Computed values

Compound; System; Method; Remark; Result
subsurface interstitial N under the Si/Ti-terminated TiSi(210) surface; axes b < c < a, the most weakly bound atom of an adsorbed layer of 10.3 N atoms/nm² (10 per cell), with the others left on the surface, most stable site 2.15 to 4.3 Å deep; rev-vdW-DF2; the layer reconstructs the surface, and other reconstructions may be lower; "smallest of the three nitrogen vibration frequencies in the rigid-lattice approximation 336 cm⁻¹; N vibrational frequency (second highest of three modes, frozen lattice) 460 cm⁻¹; N vib. freq. (fixed host, max. of 3 modes) 623 cm⁻¹"
additional N atom in a-Ta₅₀Si₂₀N₃₀; in one cell, at the highest saddle of the easiest endless path, with nearby atoms Si 1.76, Ta 2.04, Ta 2.13 Å away; r2SCAN; "a learned potential made the glass; no mode is imaginary here, as the unstable one also moves the host"; "lowest of the three local vibrational mode (LVM) frequencies of N in the frozen host 290 cm⁻¹; second-highest of the three vibrational frequencies of N in the frozen host 391 cm⁻¹; ω_max of the three N vibrational modes in the frozen-host approximation 690 cm⁻¹"